DFT results

| Crystal | Space group | Functional | Result |
|---|---|---|---|
| Al2As4Ba3 | Pnma | r²SCAN+rVV10 shifted to the HSE06 gap | computed energy difference ΔE (absorption onset minus band gap) 0.17 eV; photon energy at which the direct absorption coefficient reaches 10 μm⁻¹ 2.49 eV; optical absorption coefficient for vertical transitions at a wavelength of 589 nm 1.7 per μm; theoretical maximum power conversion efficiency of a 0.5 μm thick solar cell from direct absorption 21.2 % |
| Al4Ge2NiY | R-3m | r2SCAN meta-GGA | real permittivity ε′ at 633 nm 15; optical dielectric constant (imaginary part, 633 nm) 20 |
| AgMgSc2 | Fm-3m | r2SCAN meta-GGA | ΔEf -0.11 eV/atom |
| BaBiGePt2 | P2_1/m | r2SCAN meta-GGA | mean atoms-in-molecules (AIM) charge on Ba 1.33 e; mean atoms-in-molecules (AIM) charge on Pt -0.94 e; mean atoms-in-molecules (AIM) charge on Ge 0.38 e; mean atoms-in-molecules (AIM) charge on Bi 0.18 e |
| Au2Tm | I4/mmm | r2SCAN meta-GGA | ⟨ε2^inter⟩ (800–2500 nm) 10 |
| Ti3Nb3Ge2Si | P-62m | r2SCAN meta-GGA | Ti 3d orbital occupancy per atom 2.9; centroid of the occupied Ti 3d PDOS (EF = 0) -2.12 eV; Nb 4d orbital occupancy per atom 4.4; centroid of the occupied Nb 4d PDOS (EF = 0) -2.34 eV; Ge 4s orbital occupancy per atom 1.3; centroid of the occupied Ge 4s PDOS (EF = 0) -9.69 eV |
| Ga2Ge2La3 | C2/m | r2SCAN meta-GGA | ΔEf -0.87 eV/atom |
| FHg2Tl | Pmmn | r²SCAN+rVV10 | me* along a 0.13 mₑ; electron effective mass along [010] 0.54 mₑ; electron effective mass along c 1.5 mₑ |